Relaxed structures from a DFT study of Ru on Si's site at the perfect 60° dislocation in Si (Fd-3m)

They can include metastable forms and reference structures, such as a clean host or a free molecule. Learned potentials proposed many of the starting structures, and made any amorphous part.

The defect in the dipole's cell (RuSi575), relaxed in r2SCAN:
576
Lattice="18.2425 -18.9558 -1.0481 21.6862 18.9558 0.6063 0 0 15.3992" pbc="T T T"
Si 23.93 -0.369 -0.221
Si 17.63 -2.757 -0.06
Si 19.821 -16.195 0.009
Si 22.107 -15.393 0.022
Si 20.061 -6.706 0.05
Si 15.481 -3.599 0.007
Si 22.128 -3.531 -0.034
Si 24.346 -2.707 -0.006
Si 15.464 -15.431 0.059
Si 15.629 -13.081 0.129
Si 22.275 -13.022 0.071
Si 24.549 -12.253 0.112
Si 17.838 -12.245 0.085
Si 17.892 -9.884 0.104
Si 24.602 -9.853 0.111
Si 20.105 -9.072 0.082
Si 13.5 -6.843 0.143
Si 26.862 -6.61 0.13
Si 15.641 -5.953 0.086
Si 22.276 -5.899 0.051
Si 11.302 -3.189 0.141
Si 13.533 -9.163 0.171
Si 26.855 -9.046 0.17
Si 29.119 -5.737 0.212
Si 29.128 -3.285 0.171
Si 11.333 -9.902 0.335
Si 10.897 -0.94 0.33
Si 31.568 -2.639 0.389
Si 9.131 -6.159 0.473
Si 38.804 -0.42 0.513
Si 32.282 -0.339 0.52
Si 34.54 0.395 0.548
Si 6.918 -6.808 0.591
Si 9.148 -3.87 0.583
Si 34.924 2.736 0.72
Si 4.998 -2.749 0.753
Si 30.769 3.804 0.901
Si 33.009 6.745 0.875
Si 5.441 -0.411 0.968
Si 7.715 0.311 1.038
Si 1.153 0.415 0.972
Si 30.793 6.094 0.99
Si 8.398 2.624 1.134
Si 28.601 9.837 1.12
Si 28.637 3.031 1.253
Si 10.837 3.296 1.343
Si 10.838 5.753 1.298
Si 26.461 6.738 1.266
Si 13.086 9.072 1.321
Si 26.414 9.073 1.268
Si 24.31 13.063 1.341
Si 29.102 0.766 1.438
Si 17.67 5.917 1.429
Si 24.291 5.933 1.373
Si 13.089 6.644 1.361
Si 19.881 6.715 1.422
Si 19.835 9.078 1.396
Si 15.344 9.868 1.376
Si 22.047 9.883 1.367
Si 22.1 12.241 1.391
Si 15.397 12.262 1.381
Si 17.671 13.025 1.415
Si 24.466 15.416 1.416
Si 15.615 2.729 1.494
Si 22.293 2.751 1.53
Si 17.822 3.552 1.51
Si 24.436 3.585 1.455
Si 17.844 15.392 1.469
Si 20.127 16.194 1.475
Si 13.976 -0.457 1.675
Si 20.574 -0.402 1.706
Si 16.114 0.392 1.662
Si 22.767 0.419 1.699
Si 27.114 -0.318 1.778
Si 18.751 -15.395 1.944
Si 18.766 -3.557 1.88
Si 14.379 -2.809 1.927
Si 20.955 -2.749 1.869
Si 16.511 -16.233 1.966
Si 18.925 -13.035 2
Si 21.165 -12.231 1.997
Si 21.22 -9.862 2.007
Si 16.798 -9.094 2.035
Si 23.458 -9.069 2.026
Si 16.745 -6.739 2.011
Si 23.425 -6.689 1.99
Si 18.93 -5.919 1.967
Si 25.659 -5.874 2.033
Si 12.369 -3.914 2.046
Si 25.553 -3.494 1.957
Si 27.792 -2.607 2.03
Si 14.576 -12.262 2.066
Si 14.613 -9.925 2.093
Si 27.975 -9.904 2.116
Si 12.437 -6.197 2.12
Si 30.24 -6.611 2.156
Si 10.235 -9.176 2.298
Si 32.532 -5.883 2.261
Si 32.665 -3.502 2.31
Si 10.232 -6.874 2.361
Si 35.008 -2.763 2.361
Si 31.259 0.682 2.38
Si 5.873 -5.977 2.539
Si 8.132 -2.959 2.543
Si 35.535 -0.435 2.462
Si 37.792 0.382 2.465
Si 5.946 -3.648 2.642
Si 33.961 3.614 2.677
Si 10.851 -0.905 2.776
Si 31.76 2.938 2.775
Si 34.056 5.942 2.773
Si 2.196 -0.396 2.898
Si 4.484 0.407 2.936
Si 8.572 -0.674 2.957
Si 4.951 2.748 2.995
Si 29.71 6.811 2.961
Si 29.696 9.115 3.025
Si 7.297 3.473 3.061
Si 7.418 5.867 3.095
Si 27.552 6.001 3.196
Si 9.706 6.613 3.199
Si 11.966 9.912 3.231
Si 25.323 9.902 3.189
Si 25.357 12.236 3.24
Si 12.142 2.627 3.322
Si 27.643 3.668 3.288
Si 14.278 5.884 3.306
Si 21.003 5.921 3.349
Si 16.513 6.697 3.34
Si 23.188 6.733 3.295
Si 16.48 9.077 3.309
Si 23.138 9.085 3.279
Si 18.719 9.865 3.32
Si 18.778 12.233 3.336
Si 21.017 13.039 3.324
Si 25.537 2.788 3.391
Si 14.386 3.499 3.381
Si 21.162 3.563 3.434
Si 21.198 15.397 3.389
Si 23.443 16.221 3.369
Si 12.689 0.307 3.503
Si 18.982 2.751 3.455
Si 17.235 -0.418 3.623
Si 19.404 0.408 3.607
Si 23.895 -0.391 3.69
Si 26.046 0.479 3.7
Si 22.112 -3.549 3.821
Si 17.642 -2.762 3.796
Si 24.325 -2.734 3.847
Si 19.816 -16.194 3.861
Si 15.468 -15.431 3.906
Si 22.1 -15.39 3.872
Si 22.269 -13.023 3.922
Si 17.839 -12.25 3.936
Si 20.101 -9.08 3.931
Si 20.053 -6.715 3.899
Si 15.646 -5.955 3.942
Si 22.265 -5.916 3.902
Si 15.494 -3.599 3.852
Si 11.227 -3.005 3.856
Si 15.629 -13.077 3.973
Si 24.543 -12.257 3.961
Si 17.889 -9.889 3.955
Si 24.593 -9.863 3.961
Si 26.849 -9.064 4.024
Si 13.518 -6.875 4.048
Si 26.844 -6.639 3.983
Si 29.087 -3.304 4.009
Si 13.545 -9.185 4.052
Si 29.097 -5.753 4.051
Si 11.339 -9.91 4.192
Si 31.526 -2.652 4.215
Si 9.141 -6.105 4.314
Si 32.135 -0.333 4.284
Si 6.927 -6.766 4.437
Si 9.141 -3.805 4.409
Si 38.821 -0.429 4.378
Si 34.451 0.402 4.358
Si 5.026 -2.754 4.617
Si 34.928 2.733 4.57
Si 33.013 6.738 4.733
Si 1.145 0.418 4.823
Si 30.796 3.782 4.771
Si 5.541 -0.426 4.857
Si 30.798 6.079 4.853
Si 7.885 0.288 4.974
Si 8.43 2.629 4.995
Si 28.602 9.881 4.972
Si 26.427 6.835 5.086
Si 26.399 9.149 5.1
Si 10.852 3.304 5.201
Si 10.843 5.758 5.153
Si 24.287 5.95 5.215
Si 13.093 6.644 5.214
Si 13.088 9.069 5.176
Si 19.834 9.079 5.243
Si 15.347 9.861 5.231
Si 22.044 9.895 5.205
Si 15.402 12.25 5.237
Si 22.101 12.25 5.236
Si 24.32 13.053 5.192
Si 15.598 2.729 5.338
Si 28.707 2.96 5.265
Si 24.433 3.596 5.296
Si 17.664 5.914 5.276
Si 19.876 6.715 5.267
Si 17.675 13.016 5.269
Si 17.85 15.38 5.325
Si 24.484 15.411 5.273
Si 20.13 16.187 5.328
Si 22.287 2.759 5.369
Si 17.809 3.546 5.353
Si 13.848 -0.501 5.496
Si 16.015 0.382 5.492
Si 20.539 -0.409 5.56
Si 22.696 0.418 5.553
Si 18.765 -3.567 5.737
Si 20.946 -2.754 5.725
Si 27.231 -0.315 5.69
Si 16.503 -16.231 5.82
Si 18.747 -15.4 5.8
Si 23.418 -6.696 5.844
Si 18.933 -5.926 5.822
Si 12.298 -3.742 5.81
Si 25.54 -3.497 5.811
Si 14.384 -2.81 5.765
Si 18.921 -13.039 5.855
Si 14.59 -12.278 5.923
Si 21.162 -12.235 5.851
Si 21.216 -9.866 5.86
Si 16.801 -9.095 5.889
Si 23.455 -9.076 5.879
Si 16.749 -6.74 5.864
Si 12.392 -6.068 5.938
Si 25.653 -5.879 5.887
Si 27.787 -2.628 5.884
Si 14.629 -9.952 5.955
Si 27.974 -9.905 5.97
Si 30.231 -6.6 6.006
Si 10.241 -9.151 6.14
Si 32.526 -5.876 6.103
Si 32.652 -3.491 6.145
Si 10.226 -6.848 6.202
Si 34.999 -2.76 6.201
Si 35.49 -0.426 6.277
Si 37.768 0.384 6.301
Si 31.377 0.648 6.253
Si 5.89 -5.966 6.402
Si 8.194 -2.955 6.42
Si 29.093 0.879 6.382
Si 5.99 -3.634 6.51
Si 33.992 3.62 6.537
Si 31.804 2.935 6.638
Si 34.069 5.945 6.629
Si 2.179 -0.398 6.732
Si 4.446 0.416 6.748
Si 4.949 2.751 6.837
Si 29.704 6.843 6.802
Si 8.775 -0.729 6.916
Si 7.296 3.485 6.902
Si 7.416 5.874 6.941
Si 29.702 9.142 6.867
Si 27.497 6.168 7.02
Si 27.563 3.886 7.067
Si 9.705 6.615 7.051
Si 23.172 6.77 7.123
Si 23.132 9.112 7.12
Si 11.963 9.919 7.082
Si 25.328 9.906 7.059
Si 25.369 12.243 7.101
Si 12.146 2.597 7.182
Si 25.539 2.812 7.221
Si 14.384 3.489 7.237
Si 14.277 5.876 7.161
Si 20.998 5.928 7.194
Si 16.512 6.691 7.193
Si 16.481 9.07 7.162
Si 18.719 9.861 7.172
Si 18.778 12.227 7.189
Si 21.017 13.029 7.177
Si 21.194 15.388 7.24
Si 23.433 16.217 7.211
Si 18.97 2.754 7.296
Si 21.146 3.568 7.27
Si 17.214 -0.416 7.448
Si 12.755 0.281 7.426
Si 23.816 -0.388 7.52
Si 19.386 0.409 7.452
Si 25.95 0.467 7.519
Si 17.631 -2.757 7.643
Si 19.822 -16.199 7.712
Si 22.107 -15.397 7.725
Si 15.482 -3.597 7.71
Si 22.112 -3.547 7.674
Si 24.32 -2.722 7.701
Si 15.467 -15.435 7.772
Si 15.627 -13.085 7.837
Si 22.273 -13.027 7.774
Si 24.547 -12.259 7.816
Si 17.835 -12.25 7.791
Si 17.888 -9.889 7.809
Si 24.596 -9.862 7.814
Si 20.1 -9.079 7.786
Si 13.503 -6.838 7.845
Si 20.053 -6.715 7.755
Si 26.846 -6.628 7.836
Si 15.644 -5.951 7.789
Si 22.264 -5.913 7.756
Si 11.305 -3.185 7.843
Si 13.539 -9.157 7.874
Si 26.851 -9.057 7.876
Si 29.097 -5.733 7.906
Si 29.091 -3.275 7.875
Si 11.339 -9.89 8.038
Si 10.899 -0.936 8.03
Si 31.543 -2.64 8.063
Si 9.133 -6.15 8.179
Si 38.806 -0.424 8.225
Si 32.229 -0.34 8.167
Si 34.502 0.392 8.23
Si 6.919 -6.796 8.3
Si 9.15 -3.863 8.287
Si 34.93 2.727 8.435
Si 5 -2.751 8.454
Si 30.78 3.834 8.595
Si 33.016 6.76 8.576
Si 5.442 -0.412 8.669
Si 7.716 0.31 8.739
Si 1.156 0.411 8.678
Si 30.801 6.119 8.69
Si 29.033 0.922 8.826
Si 8.398 2.624 8.835
Si 28.599 9.852 8.834
Si 28.611 3.17 8.98
Si 10.838 3.297 9.044
Si 10.838 5.754 9.001
Si 24.255 6.002 9.043
Si 26.42 6.821 8.99
Si 13.085 9.075 9.025
Si 26.395 9.136 8.983
Si 24.313 13.058 9.042
Si 24.373 3.673 9.067
Si 17.669 5.917 9.129
Si 13.09 6.646 9.064
Si 19.879 6.717 9.12
Si 19.836 9.079 9.096
Si 15.345 9.865 9.079
Si 22.047 9.885 9.065
Si 22.101 12.242 9.091
Si 15.398 12.258 9.084
Si 17.673 13.021 9.117
Si 24.469 15.411 9.117
Si 15.612 2.729 9.194
Si 22.262 2.767 9.205
Si 17.818 3.552 9.208
Si 17.846 15.388 9.171
Si 20.13 16.189 9.178
Si 13.974 -0.458 9.378
Si 20.534 -0.398 9.425
Si 16.111 0.392 9.365
Si 22.707 0.436 9.424
Si 27.168 -0.235 9.502
Si 18.753 -15.396 9.648
Si 18.766 -3.558 9.586
Si 14.378 -2.81 9.629
Si 20.952 -2.742 9.578
Si 16.514 -16.235 9.673
Si 18.929 -13.034 9.704
Si 21.168 -12.227 9.699
Si 21.225 -9.857 9.71
Si 16.791 -9.099 9.74
Si 23.462 -9.06 9.729
Si 16.741 -6.744 9.715
Si 23.432 -6.676 9.694
Si 18.927 -5.92 9.673
Si 25.665 -5.849 9.737
Si 12.368 -3.915 9.748
Si 25.561 -3.46 9.664
Si 27.794 -2.551 9.745
Si 14.559 -12.272 9.77
Si 14.605 -9.935 9.797
Si 27.976 -9.9 9.821
Si 12.437 -6.198 9.822
Si 30.231 -6.586 9.859
Si 10.233 -9.176 10.001
Si 32.528 -5.87 9.955
Si 32.655 -3.486 9.994
Si 31.148 0.689 9.971
Si 10.233 -6.874 10.066
Si 35 -2.759 10.053
Si 5.871 -5.973 10.248
Si 8.131 -2.956 10.247
Si 35.497 -0.427 10.155
Si 37.77 0.383 10.164
Si 5.946 -3.644 10.347
Si 33.921 3.597 10.377
Si 10.851 -0.904 10.476
Si 31.712 2.903 10.466
Si 34.037 5.923 10.474
Si 2.2 -0.399 10.602
Si 4.486 0.407 10.639
Si 8.573 -0.673 10.659
Si 4.954 2.748 10.697
Si 29.707 6.806 10.667
Si 29.7 9.111 10.733
Si 7.299 3.474 10.763
Si 7.42 5.869 10.798
Si 27.53 6.068 10.9
Si 9.707 6.615 10.903
Si 11.962 9.927 10.933
Si 25.315 9.917 10.918
Si 12.144 2.627 11.024
Si 25.442 2.952 10.987
Si 27.58 3.754 10.98
Si 14.28 5.884 11.008
Si 16.516 6.696 11.043
Si 23.177 6.742 11.001
Si 16.482 9.076 11.012
Si 23.132 9.092 10.985
Si 18.721 9.863 11.023
Si 18.779 12.231 11.038
Si 25.353 12.246 10.955
Si 21.02 13.032 11.029
Si 14.389 3.499 11.084
Si 21.156 3.569 11.131
Si 20.995 5.926 11.051
Si 21.2 15.392 11.092
Si 23.444 16.217 11.071
Si 12.688 0.307 11.205
Si 18.977 2.753 11.154
Si 17.22 -0.424 11.332
Si 19.385 0.408 11.323
Si 23.933 -0.32 11.38
Si 26.04 0.74 11.364
Si 22.146 -3.506 11.525
Si 17.633 -2.769 11.499
Si 19.822 -16.192 11.561
Si 15.454 -15.432 11.604
Si 22.104 -15.385 11.573
Si 22.275 -13.016 11.622
Si 17.839 -12.245 11.636
Si 20.109 -9.065 11.632
Si 20.069 -6.696 11.602
Si 15.628 -5.975 11.643
Si 22.285 -5.88 11.604
Si 15.485 -3.614 11.554
Si 11.226 -3.005 11.556
Si 24.367 -2.659 11.556
Si 15.626 -13.077 11.672
Si 24.547 -12.247 11.663
Si 17.895 -9.882 11.656
Si 24.601 -9.849 11.662
Si 26.854 -9.043 11.726
Si 13.497 -6.909 11.748
Si 26.858 -6.607 11.684
Si 29.104 -3.235 11.735
Si 13.505 -9.231 11.752
Si 29.099 -5.71 11.759
Si 11.291 -9.987 11.888
Si 31.527 -2.633 11.903
Si 32.036 -0.294 11.94
Si 9.139 -6.106 12.016
Si 34.389 0.41 12.044
Si 6.927 -6.77 12.141
Si 9.141 -3.806 12.111
Si 38.812 -0.427 12.072
Si 5.024 -2.752 12.32
Si 34.907 2.733 12.265
Si 30.547 3.523 12.448
Si 32.925 6.636 12.428
Si 1.14 0.42 12.519
Si 30.698 5.889 12.538
Si 5.544 -0.424 12.559
Si 7.886 0.289 12.676
Si 8.432 2.63 12.696
Si 28.602 9.876 12.677
Si 28.397 2.492 12.826
Si 26.431 6.826 12.82
Si 26.401 9.142 12.822
Si 10.854 3.305 12.902
Si 10.845 5.759 12.854
Si 24.281 5.961 12.924
Si 13.095 6.647 12.913
Si 13.088 9.075 12.872
Si 19.835 9.076 12.949
Si 15.346 9.868 12.929
Si 22.047 9.883 12.92
Si 22.102 12.242 12.945
Si 15.398 12.26 12.934
Si 24.317 13.056 12.904
Si 15.602 2.727 13.042
Si 24.426 3.615 13.003
Si 17.666 5.912 12.981
Si 19.879 6.712 12.976
Si 17.673 13.02 12.966
Si 17.844 15.385 13.019
Si 24.483 15.412 12.98
Si 20.126 16.188 13.025
Si 22.284 2.772 13.069
Si 17.816 3.544 13.061
Si 13.843 -0.506 13.199
Ru 27.441 -0.002 13.168
Si 16.008 0.378 13.198
Si 20.558 -0.397 13.261
Si 22.727 0.434 13.254
Si 18.77 -3.561 13.435
Si 20.954 -2.741 13.423
Si 16.504 -16.226 13.511
Si 18.75 -15.392 13.494
Si 21.174 -12.216 13.549
Si 23.465 -6.629 13.541
Si 18.934 -5.92 13.519
Si 12.294 -3.753 13.508
Si 25.643 -3.33 13.514
Si 14.377 -2.817 13.465
Si 18.931 -13.027 13.551
Si 14.576 -12.285 13.617
Si 21.237 -9.838 13.558
Si 16.795 -9.096 13.585
Si 23.482 -9.031 13.577
Si 16.749 -6.741 13.562
Si 12.383 -6.082 13.635
Si 25.714 -5.773 13.584
Si 27.957 -2.331 13.642
Si 14.621 -9.959 13.651
Si 27.977 -9.898 13.666
Si 30.236 -6.592 13.701
Si 10.228 -9.179 13.835
Si 32.527 -5.86 13.801
Si 32.653 -3.469 13.842
Si 10.219 -6.871 13.898
Si 34.998 -2.752 13.898
Si 35.466 -0.416 13.96
Si 37.755 0.39 13.99
Si 31.412 0.64 14.006
Si 5.888 -5.966 14.102
Si 8.192 -2.955 14.12
Si 5.989 -3.635 14.21
Si 33.946 3.61 14.223
Si 31.737 2.937 14.321
Si 34.051 5.932 14.321
Si 2.178 -0.394 14.428
Si 4.446 0.419 14.446
Si 29.191 0.354 14.525
Si 4.952 2.753 14.537
Si 29.698 6.784 14.484
Si 8.774 -0.73 14.616
Si 7.298 3.488 14.602
Si 7.419 5.878 14.64
Si 29.695 9.095 14.557
Si 27.577 3.686 14.706
Si 27.531 6.008 14.693
Si 9.707 6.62 14.749
Si 23.141 9.09 14.836
Si 11.966 9.925 14.777
Si 25.332 9.897 14.773
Si 25.37 12.237 14.809
Si 12.147 2.595 14.882
Si 25.499 2.767 14.935
Si 14.386 3.488 14.937
Si 14.277 5.876 14.859
Si 21.006 5.922 14.904
Si 16.512 6.692 14.893
Si 23.189 6.739 14.856
Si 16.479 9.072 14.861
Si 18.717 9.861 14.873
Si 18.775 12.229 14.888
Si 21.014 13.03 14.878
Si 21.191 15.39 14.938
Si 23.429 16.223 14.912
Si 26.135 0.452 15.024
Si 18.986 2.754 15.006
Si 21.168 3.562 14.989
Si 17.221 -0.415 15.146
Si 12.752 0.279 15.127
Si 19.398 0.408 15.152
